First-principles data

| formula | symmetry | case | functional | remark | formation enthalpy [eV/atom] |
|---|---|---|---|---|---|
| ordered BeAl$_{0.5}$Ga$_{0.5}$SiN$_3$ | P1, No. 1 | - | r2SCAN meta-GGA | - | -1.3 |
| HgK$_2$Rb$_3$Sb$_2$ | R$\bar{3}$m, No. 166 | - | PET-OMAD-S (machine-learned potential) | - | -0.4 |
| CuW$_5$ | C2/m, No. 12 | - | r2SCAN meta-GGA | - | 0.4 |
| Fe$_4$RuTi$_5$ | P4/mmm, No. 123 | - | HSE06 hybrid DFT | doubtful: it includes the strain energy of another functional's geometry | -0.2 |
| YScS | P4/nmm | - | PET-MAD-S 1.6 (machine-learned potential) | - | -1.2 |
| SSe$_2$Y$_2$ | R3m, No. 160 | - | r2SCAN+D3(BJ) | - | -2.2 |
| Al$_2$BiLaO$_6$ | P$\bar{3}$m1, No. 164 | - | RPA@r2SCAN | - | -2.7 |
| C$_8$H$_6$CrS$_4$ | P$\bar{1}$, No. 2 | - | rVV10 | - | 0.2 |
| Cu$_2$MgS$_4$Si | I$\bar{4}$2m, No. 121 | - | HSE06 hybrid DFT | - | -0.8 |
| Mo3Ir2Ni | P-6m2 | - | HSE06 hybrid DFT | doubtful: the reference from which the result counts may be unsound | 0.0 |
| GeTaV | Imma, No. 74 | - | r2SCAN+SOC | - | -0.3 |
| MgO$_4$Sc$_2$ | Cmce, No. 64 | - | vdW-DF2 | - | -3.6 |
| TaV2C2 | P63/mmc | - | DFT-LDA | doubtful: it includes the strain energy of another functional's geometry | -0.4 |
| AsBrFe$_2$ | R3m, No. 160 | - | MACE-MPA-0 (machine-learned potential) | not the ground state; doubtful: it relaxed to a cell whose proportions differ from the given one's by over 8% | 0.2 |
| Co$_2$MnOs$_4$Pd | I4/mmm, No. 139 | - | DFT (PBEsol) | - | 0.5 |
| AlC$_2$GeTi$_4$ | P$\bar{6}$m2, No. 187 | - | DFT (PBEsol) | - | -0.8 |
| Nb$_7$Si | I4/mmm, No. 139 | - | AM05 | - | -0.1 |
| CsNaO$_4$Os | I$\bar{4}$, No. 82 | - | RPA@r2SCAN | doubtful: it includes the strain energy of another functional's geometry | -1.4 |
| CuF$_6$Sc | R$\bar{3}$m, No. 166 | - | SevenNet-0 (machine-learned potential) | - | -2.2 |
| Au$_2$Ni$_3$PdTa$_2$ | Ibam, No. 72 | Ibam ordered phase, 25% dissimilar pairs | SevenNet-l3i5 (machine-learned potential) | doubtful: it relaxed to a cell whose proportions differ from the given one's by over 8% | -0.3 |
| Ag$_2$Al$_3$Mo$_2$Ni | P4mm, No. 99 | - | r2SCAN meta-GGA | - | 0.1 |
| Au$_2$In$_2$Sn$_3$ | I4/mmm, No. 139 | - | DFT-LDA | doubtful: it includes the strain energy of another functional's geometry | 0.0 |
| As$_2$LiNi$_2$ | I4/mmm, No. 139 | - | DFT (PBEsol) | - | -0.4 |
| Rb$_3$Se$_3$TaTe | Cmc2$_1$, No. 36 | - | HSE06 hybrid DFT | - | -1.2 |
| AgIn$_2$Ni$_2$Pd | Cmmm, No. 65 | - | r2SCAN meta-GGA | - | -0.1 |
| SrSn2Se3 | Immm | - | DFT (PBEsol) | - | -1.0 |
| SSbSc$_2$ | R$\bar{3}$m, No. 166 | - | DFT-LDA | - | -1.5 |
| nickel digermanide | Fm$\bar{3}$m, No. 225 | - | DFT-LDA | - | -0.2 |
| Ga$_3$Sn$_5$ | Pmmm, No. 47 | - | DFT (PBEsol) | doubtful: it relaxed to a cell whose proportions differ from the given one's by over 8% | 0.0 |
| CrPd5Te | P4/mmm | - | r2SCAN meta-GGA | - | -0.2 |
| Ag$_3$Ga$_2$Sr | P6/mmm, No. 191 | - | HSE06 hybrid DFT | - | -0.2 |
| AgNi$_3$ | Pm$\bar{3}$m, No. 221 | - | r2SCAN meta-GGA | - | 0.3 |